Computed values

Task: estimate the HSE06-D3(BJ)//r2SCAN+rVV10 with a ωB97M-V cluster correction result for the reaction O-Si(OEt)3* + H → O-Si(OEt)2(OCHMe)* + H2 (hydrogen abstraction by a radical; following O-H* + Si(OEt)4 → O-Si(OEt)3* + EtOH; the grafted Si is bonded to one O of the surface) on α-cristobalite SiO2(101) with 4.9 single silanols per nm² (1.63 nm² cell) (remark: not checked against measurements).
Answer: reaction barrier with respect to the adsorbed initial state 0.28 eV, transition-state energy relative to the separated reactants 0.37 eV, activation barrier for the reverse reaction, starting from the adsorbed products 0.61 eV and overall energy barrier including desorption (largest rise from any state to a subsequent one) 0.37 eV

Q: What does r2SCAN+rVV10 give for the etch step (*Si)2(*SiBr)SiBr + HBr(g) → (*Si)2SiBr2 + *SiHBr (HBr breaking the Si-Si dimer bond) on Si(100)(2×1)-Br, one Br atop each dimer atom (1.18 nm² slab cell) (remark: this method missed its lab check on barriers)?
A: The energy barrier from the adsorbed state is 1.98 eV, the transition-state energy relative to the separated reactants is 1.78 eV, the reverse barrier is 1.29 eV and the E_a,overall (largest rise from any state to a later one) is 1.98 eV.